DFT results

Within r²SCAN, the Ti_Al-N_i pair in aluminum (Fm-3m) (108-site supercell) (remark: not checked against measurements; the interaction reaches far, so further shells and periodic images may matter) is found to have a binding energy Eb in the most energetically favorable arrangement identified (positive values indicate attraction) of 0.133 eV.
Within RPBE on rescaled r²SCAN geometries, the complex of two aluminum atoms replacing two rhodium atoms in metallic rhodium (Fm-3m) (108-site supercell) (remark: the same calculation in r2SCAN missed its lab check on indium's pairs in Cu and Ag) is found to have a binding energy Eb in the most energetically favorable arrangement identified (positive values indicate attraction) of -0.026 eV.
The Ti-O pair (Ti on Mo's site and interstitial O) in Mo (Im-3m) (108-site supercell, 1.87 Å apart, sharing 4 host neighbours, O beside 5 Mo) was studied in r²SCAN (remark: not checked against measurements), where its pair binding energy (positive when binding is favorable) equals 0.853 eV.
Within HSE06+rVV10 on r²SCAN+rVV10 geometries, one Al atom on a free-standing pristine PtSe2 monolayer with the octahedral 1T structure (remark: the same calculation in r2SCAN+rVV10 missed its lab check; may not be converged) is found to have an E_ads at the most favorable site, referenced to the isolated atom, positive for binding of 4.07 eV and an ETS − E_free atom for penetration through the sheet of -1.94 eV.
1T-PtS2 monolayer, free-standing, with adjacent upper-face and lower-face S vacancies at minimum separation and one In atom was studied in r²SCAN+rVV10 (remark: this method missed its lab check; the empty opening is metastable), where its E_ads at the most favorable site, referenced to the isolated atom, positive for binding equals 3.17 eV, its ETS − E_free atom for penetration through the sheet equals -1.74 eV, its energy change on moving one In atom from the bulk to its most stable site equals -0.52 eV, its energy change on moving one In atom from the bulk to the transition state for crossing the sheet equals 0.90 eV, its energy change from an adatom on the pristine sheet to the most stable site equals -1.15 eV and its energy relative to an adatom on the pristine sheet at the transition state for passing through equals 0.28 eV.
Within r²SCAN+rVV10, one Ni atom on free-standing monolayer h-BN with a four-atom hole (one N and its three neighbours) (remark: this method missed its lab check) is found to have an E_ads at the most favorable site, referenced to the isolated atom, positive for binding of 7.11 eV, an ETS − E_free atom for penetration through the sheet of -7.06 eV, an energy change on moving one Ni atom from the bulk to its most stable site of -2.26 eV, an energy change on moving one Ni atom from the bulk to the transition state for crossing the sheet of -2.21 eV, an energy change from an adatom on the pristine sheet to the most stable site of -6.45 eV and an energy relative to an adatom on the pristine sheet at the transition state for passing through of -6.40 eV.
one rhenium atom on an unsupported, defect-free monolayer of 1H-WS2 was studied in r²SCAN+rVV10 (remark: this method missed its lab check; a second code binds it more weakly; a lower state that displaces an atom of the sheet isn't counted), where its E_ads at the most favorable site, referenced to the isolated atom, positive for binding equals 1.33 eV.
Within r²SCAN, the Al-Ti complex formed by replacing two Cu atoms with one Al and one Ti in copper (Fm-3m) (108-site supercell, 4.41 Å apart, on lattice sites 4.37 Å apart, sharing 2 host neighbours) (remark: this method missed its lab check on indium's pairs in Cu and Ag) is found to have a pair binding energy (positive when binding is favorable) of 0.004 eV.